Simulation summary

tetragonal yttrium gallium antimonide (YGa2Sb) [P4/mmm]
functional: r2SCAN meta-GGA
lattice constant a: 4.510 Å
lattice constant c: 4.317 Å

trigonal ordered In0.375Ga0.625Sb [P3m1]
functional: r2SCAN meta-GGA
lattice constant a: 4.434 Å
lattice constant c: 29.36 Å

4Hb-TaS2 [P63/mmc], Al substituting for Ta (site 1 of 2), 1 in 12
functional: r2SCAN+D3(BJ)
lattice constant a: 3.356 Å
lattice constant c: 23.69 Å
mean distance from the doped site to its 6 nearest neighbours: 2.387 Å
change in volume per atom: 0.581 %

monoclinic lead tin selenide (Pb4Sn3Se7) [C2/m], substitutional Na impurity at the Pb site (site 2 of 2), 1/12 substitution
functional: r2SCAN meta-GGA
lattice constant a: 7.418 Å
lattice constant b: 4.304 Å
lattice constant c: 24.86 Å
mean distance from the doped site to its 6 nearest neighbours: 3.066 Å
change in volume per atom: -1.051 %

rhombohedral barium cobalt nickel oxide (BaCo3NiO8) [R-3m], substitutional Ir impurity at the Ni site, 1/4 substitution
functional: r2SCAN meta-GGA
lattice constant a: 5.636 Å
lattice constant c: 18.70 Å
mean distance from the doped site to its 6 nearest neighbours: 1.973 Å
change in volume per atom: 1.778 %

orthorhombic InAlPAs [Pmn2_1], substitutional Sn impurity at the In site, x_Sn = 25%
functional: r2SCAN meta-GGA
lattice constant a: 4.090 Å
lattice constant b: 8.267 Å
lattice constant c: 5.794 Å
mean distance from the doped site to its 4 nearest neighbours: 2.643 Å
change in volume per atom: 1.251 %

tetragonal AgTaF6 (silver hexafluorotantalate) [P4_2/mcm], substitutional Cl impurity at the F site (site 1 of 2), 1/24 substitution
functional: r2SCAN meta-GGA
lattice constant a: 5.075 Å
lattice constant c: 9.259 Å
mean distance from the doped site to its nearest neighbour: 2.378 Å
change in volume per atom: 1.984 %

monoclinic potassium sodium gold antimonide (K3NaAu2Sb2) [Pm], substitutional Hg impurity at the Au site, 1/8 substitution
functional: r2SCAN meta-GGA
lattice constant a: 6.201 Å
lattice constant b: 6.348 Å
lattice constant c: 6.779 Å
mean distance from the doped site to its 2 nearest neighbours: 2.803 Å
change in volume per atom: 0.767 %

RbKFe2Se4 [C2]
functional: r2SCAN meta-GGA
lattice constant a: 7.429 Å
lattice constant b: 12.02 Å
lattice constant c: 5.691 Å

trigonal Na3Ba3PBi2 [P31m]
functional: r2SCAN meta-GGA
lattice constant a: 8.460 Å
lattice constant c: 5.022 Å

monoclinic Ag2Cd4Tl2S7Cl [Cm], short dopant–dopant distance
functional: r2SCAN meta-GGA
lattice constant a: 25.15 Å
lattice constant b: 8.379 Å
lattice constant c: 8.474 Å
shortest distance between the two Cl atoms: 3.309 Å

kesterite-type Cu2ZnGeTe4, substitutional Cd impurity at the Cu site (site 2 of 2), x_Cd = 25%
functional: r2SCAN meta-GGA
lattice constant a: 6.160 Å
lattice constant c: 12.13 Å
mean distance from the doped site to its 4 nearest neighbours: 2.826 Å
change in volume per atom: 5.802 %